## baddeleyite (ZrO2), nitrogen-nitrogen pair (NO–NO), charge +1, spin 1/2, on the O site with 3 Zr at a mean 2.09 Å and the O site with 3 Zr at a mean 2.09 Å, about C1 symmetry, nucleus: Zr with 5 O at 2.10 to 2.19 Å and 2 N at 2.11 to 2.21 Å, 2.11 Å from the atom with the most spin
DD-PBE0 on HSE06 geometries results
remark: the isotropic part is numerically unsure by about 3 MHz; the isotropic part lacks core polarization
a_iso(⁹¹Zr): 4.97 MHz

## HfZrO4 (Pc, monoclinic), magnesium-vacancy pair (MgHf–VO), polar orthorhombic phase, Hf and Zr in alternate (001) planes, charge -1, spin 1/2, on the O site with 2 Hf and 1 Zr at a mean 2.11 Å, about C1 symmetry, nucleus: Zr with 7 O at 2.04 to 2.28 Å, 3.54 Å from the atom with the most spin
HSE06 hybrid DFT results
remark: the isotropic part is numerically unsure by about 3 MHz; the isotropic part lacks core polarization
a_iso(⁹¹Zr): -13.4 MHz